First-principles data

[PET-OMat-S (machine-learned potential)] Hf2NbVO8 [Cmm2], -3% uniaxial strain along [100]: ΔE vs. the undeformed cell = 13.73 meV atom⁻¹, uniaxial tensile stress (negative in compression) = -11.99 GPa
[LDA] rock-salt CGe [Fm-3m, cubic] (remark: without LO-TO splitting): top zone-centre optical mode = 194 cm⁻¹
[PBE+rVV10L] TiMo3Se4Te4 [P3m1], -1% biaxial strain in the (0001) plane: average DOS within approximately ±0.4 eV of the Fermi level = 0.335 states/eV per atom
[PBE0] InAlSb2 [R3m] (remark: doubtful: it includes the strain energy of another functional's geometry): energy relative to the ordered P-4m2 structure = 8.065 meV atom⁻¹